DFT results

At the r2SCAN+rVV10 level, amorphous La<sub>2</sub>O<sub>3</sub>-SiO<sub>2</sub> (48.5 mol% SiO<sub>2</sub>, balance La<sub>2</sub>O<sub>3</sub>) (remark: a learned potential made the glass) shows a density of 5.330 g/cm³, a Young's modulus of 76.2 GPa, a mean coordination of the cations of 6.09, a mean bond length of 2.326 Å and a formation energy of -3.55 eV/atom.
At the DFT (r2SCAN) level, amorphous ZnO-In<sub>2</sub>O<sub>3</sub>-Ga<sub>2</sub>O<sub>3</sub>-SnO<sub>2</sub> (13.6 mol% In<sub>2</sub>O<sub>3</sub>, 11.1 mol% SnO<sub>2</sub> and 9.9 mol% Ga<sub>2</sub>O<sub>3</sub>, balance ZnO) (remark: a learned potential made the glass) shows a static dielectric constant of 12.8.
At the DFT (r2SCAN) level, amorphous Al<sub>0.89</sub>La<sub>0.11</sub>O<sub>x</sub>N<sub>y</sub> (N/(N+O) = 0.43) (remark: a learned potential made the glass) shows a static dielectric constant of 11.9.
At the r2SCAN with HSE06's shift level, amorphous Sn42Ga33Zn25 oxide (remark: a learned potential made the glass) shows a refractive index at 633 nm of 2.018.